Computed values

formula	case	method	remark	result
bare W(110)	N atom (in C6H18N3Ti; bonded to 2 C and Ti, and to W of the surface; one of 2 alike) of the adsorbed product of the step Ti(NMe2)4 → Ti(NMe2)3* + NMe2*, coverage 0.88 per nm²	RPBE ΔSCF on r2SCAN+rVV10 geometries	its lab check passed, but had no case like this; the product may have lower forms	N 1s XPS peak position on a Fermi-referenced binding-energy scale calibrated with one measured line 398.47 eV
bare MgO(100)	N atom (bonded to 2 C and Ti, and to Mg of the surface; N-C 1.46 Å, N-Ti 2.05 Å, N-surface Mg 2.32 Å; one of 2 alike) of intact adsorbed Ti(NMe2)4, coverage 0.71 per nm²	PBEsol ΔSCF on r2SCAN+rVV10 geometries	its lab check passed, but had no case like this	N 1s XPS peak position on a binding-energy scale zeroed at the adsorbate-free surface's vacuum level and calibrated with one measured line 402.52 eV
AlN(0001) with 75% NH$_{2}$ and 25% NH$_{3}$ on the top-layer Al sites	-	PBEsol ΔSCF on r2SCAN+rVV10 geometries	its lab check passed, but had no case like this; the slab has an unscreened polarization field	N 1s core-level binding energy of an interior atom about 6 Å below the surface (relative to vacuum, calibrated against one experimental peak) 400.84 eV
β-Si3N4(0001) with 6.0 NH2 and 6.0 NH per nm²	surface N atom (bonded to 2 Si, and to Ga of the adsorbate; 1.4 Å below the adsorbate-free surface's top heavy atom) beside the adsorbed product of the step N-GaEt2* + NH3 → N-GaEt(NH2)* + C2H6 (earlier: GaEt3 binds at N-H and loses Et as C2H6), coverage 0.67 per nm²	r2SCAN ΔSCF on r2SCAN+rVV10 geometries	its lab check passed, but had no case like this; the product may have lower forms	N 1s XPS peak position on a binding-energy scale zeroed at the adsorbate-free surface's vacuum level and calibrated with one measured line 400.13 eV; XPS chemical shift of N 1s from the substrate component -0.29 eV; initial-state N 1s chemical shift referenced to the substrate signal -0.15 eV; N 1s final-state shift vs. the substrate line -0.14 eV
OH-terminated m-ZrO$_{2}$($\bar{1}$11) (4.5 bridging OH nm⁻²)	N atom (in C9H24N3Zr; bonded to 2 C and Zr) of the adsorbed product of the step O-H* + Zr(NEtMe)4 → O-Zr(NEtMe)3* + HNEtMe, coverage = 0.75/nm2	r2SCAN ΔSCF on r2SCAN+rVV10 geometries	its lab check passed, but had no case like this; the product may have lower forms	N 1s XPS peak position on a binding-energy scale zeroed at the adsorbate-free surface's vacuum level and calibrated with one measured line 402.08 eV
amorphous HfO2 and amorphous SiO2 between TiN(001) electrodes with 1.7 more O per nm²	N atom (bonded to 6 Ti at 2.11 to 2.16 Å; 4.2 Å into the electrode from the electrode's outer plane against the amorphous HfO2) in a stack	r2SCAN ΔSCF	atoms' shifts narrowly missed their lab check; one small model of the interface	Fermi-level-referenced N 1s binding energy (calibrated with one measured line) 397.18 eV; N 1s binding energy shift relative to the average peak position in the electrode interior 0.00 eV
amorphous Al$_{2}$O$_{3}$ capacitor with TaN(001) electrodes	N atom (bonded to 6 Ta at 2.20 to 2.27 Å; 4.4 Å into the electrode from the electrode's outer plane) in a stack	PBEsol ΔSCF on r2SCAN geometries	atoms' shifts narrowly missed their lab check; one small model of the interface; the stack has a lower, rebuilt form	Fermi-level-referenced N 1s binding energy (calibrated with one measured line) 398.27 eV; N 1s binding energy shift relative to the average peak position in the electrode interior 0.01 eV; initial-state (IS) term of the N 1s core-level shift (CLS) with the mean line inside the electrode set to zero 0.01 eV; final-state component of the N 1s CLS (vs. mean line in the electrode interior) 0.00 eV
α-cristobalite SiO$_{2}$(101) surface with 4.9 single silanol groups per nm²	N atom (in a molecule with no bond to the surface; bonded to 2 C and Sn; accepting an H bond from O; one of 3 alike) of intact adsorbed Sn(NMe2)4, coverage = 0.61/nm2	PBEsol ΔSCF on r2SCAN+rVV10 geometries	its lab check passed, but had no case like this	N 1s XPS peak position on a binding-energy scale zeroed at the adsorbate-free surface's vacuum level and calibrated with one measured line 404.69 eV